Calculated properties

With r2SCAN+rVV10, we obtain for C$_{8}$H$_{12}$CdN$_{10}$O$_{2}$ [Cc, No. 9] a distance to the next valence band of 0.00 eV.

Calculations on Ti$_{11}$Ni$_{4}$Ga$_{9}$ [Cmmm, No. 65] with r²SCAN yield a volume of 14.8 Å³/atom.

With r2SCAN+U+rVV10 shifted to the HSE06 gap, we obtain for RbZnVCl$_{6}$ [C2, No. 5] a refractive index at long wavelengths of 1.73, an electronic permittivity of 3.00, a refractive index at 589 nm of 1.77, a birefringence at long wavelengths of 0.033, a birefringence at 589 nm of 0.040 and a Abbe number of 28.

Calculations on Sr$_{2}$LaNbO$_{6}$ [P2$_{1}$/c, No. 14] with r²SCAN yield a distance to the next valence band of 0.00 eV.

With r²SCAN, we obtain for K2Sn(BO3)2 [R-3m] a shear modulus of 36.4 GPa, a Young's modulus of 95.6 GPa, a Poisson ratio of 0.31, a density of 3.80 g/cm³, a hydrostatic bulk modulus of 66.8 GPa and a universal anisotropy index of 7.9.

Calculations on ScMgCu$_{4}$ [F$\bar{4}$3m, No. 216] with r²SCAN yield an absorption of a small sphere in water (400 to 700 nm) of 19 μm²/μm³ and an absorption of a small sphere in water (700 to 1350 nm) of 3.7 μm²/μm³.

With r²SCAN, we obtain for Ca2LaMg2In2 [R-3m] a magnetisation of 0.042 T and a spin polarisation at Fermi level of 46 %.

With r²SCAN, we obtain for Sc$_{5}$Zr$_{3}$ [Pmm2, No. 25] a net moment of 0.00 μB/atom.

With r2SCAN+U, we obtain for AgNiPdO$_{4}$ [Imma, No. 74] a resistivity times mean free path along worst axis of 154 ×10⁻¹⁶ Ω m² and a spin polarisation of current of 100 %.

With r²SCAN, we obtain for Ca$_{3}$Ni$_{4}$Ge$_{2}$ [C2/m, No. 12] a width of hyperbolic range of 0.18 eV and a mean interband ε2 from 800 to 2500 nm of 27.

Calculations on Sr2Rh5Ge4 [Fmmm] with r²SCAN yield a states at the Fermi level of 0.50 per eV per atom.

With r²SCAN, we obtain for SmTiGe [I4/mmm, No. 139] a mean Bader basin volume (Sm) of 21.4 Å³, a mean Bader basin volume (Ti) of 15.1 Å³ and a mean Bader basin volume (Ge) of 29.7 Å³.

Calculations on Ca2Sc3Sb4 [P21/c] with r2SCAN+rVV10 yield a shear modulus of 38.0 GPa, a Young's modulus of 94.5 GPa, a Poisson ratio of 0.24, a density of 5.04 g/cm³, a hydrostatic bulk modulus of 60.6 GPa and a universal anisotropy index of 0.18.

Calculations on CsRb$_{2}$ZnF$_{6}$ [P2$_{1}$/c, No. 14] with r²SCAN yield a states at the Fermi level per eV per atom of its element (Zn 3d) of 1.61 and a states at the Fermi level per eV per atom of its element (F 2p) of 0.81.

With r²SCAN, we obtain for Hf11Co4Al9 [Cmmm] a volume of 17.4 Å³/atom.

Calculations on RaAc$_{2}$Mn$_{2}$O$_{7}$ [I4/mmm, No. 139] with r2SCAN+U yield a net moment of 0.67 μB/atom.

With r2SCAN+rVV10, we obtain for AgBrCl2 [R-3m] an electron density of states mass of 0.58 m_e, an effective density of conduction states at 300 K of 1.1e+19 per cm³, a distance to the next conduction band of 3.66 eV, a hole mass of 1.3 m_e, a hole density of states mass of 2.6 m_e and an effective density of valence states at 300 K of 1.1e+20 per cm³.

With r2SCAN+rVV10, we obtain for La$_{4}$SbAsTe$_{2}$ [P2/m, No. 10] a bulk modulus of 62 GPa.

With r²SCAN, we obtain for La3CO2 [Immm] an electrons per atom (filled shells, La 5d) of 1.6, a band centre from the Fermi level (filled shells, La 5d) of -2.81 eV, an electrons per atom (filled shells, La 4f) of 0.2, a band centre from the Fermi level (filled shells, La 4f) of -2.63 eV, an electrons per atom (filled shells, C 2p) of 3.1 and a band centre from the Fermi level (filled shells, C 2p) of -1.57 eV.

Calculations on Sc5SbAs4 [I4/m] with r²SCAN yield a plasma frequency of 2.63 eV, a rms Fermi velocity of 7.03 ×10⁵ m/s, a resistivity times mean free path of 50.9 ×10⁻¹⁶ Ω m², a lowest plasma frequency of 2.60 eV, a highest plasma frequency of 2.64 eV and a resistivity times mean free path along best axis of 50.1 ×10⁻¹⁶ Ω m².

With r2SCAN+U, we obtain for CoMn$_{4}$O$_{8}$ [R$\bar{3}$m, No. 166] an effective density of valence states at 300 K of 1.2e+20 per cm³, a distance to the next valence band of its spin of 0.20 eV and a distance to the valence top of the other spin of 0.33 eV.

With r²SCAN, we obtain for Bi$_{2}$HfF$_{11}$ [Ibam, No. 72] a colour CIELAB (L*) of 22, a colour CIELAB (a*) of 9, a colour CIELAB (b*) of -5 and a colour CIELAB (C*) of 10.

Calculations on A15 V$_{3}$Ni with r²SCAN yield a mean interband ε2 from 800 to 2500 nm of 71.

Calculations on HgAu$_{2}$Cl$_{8}$ [C2/c, No. 15] with r2SCAN+rVV10 yield an electrons per atom (filled shells, Hg 5d) of 10, a band centre from the valence band top (filled shells, Hg 5d) of -5.24 eV, an electrons per atom (filled shells, Au 5d) of 9.0, a band centre from the valence band top (filled shells, Au 5d) of -3.69 eV, an electrons per atom (filled shells, Cl 3p) of 5.4 and a band centre from the valence band top (filled shells, Cl 3p) of -1.90 eV.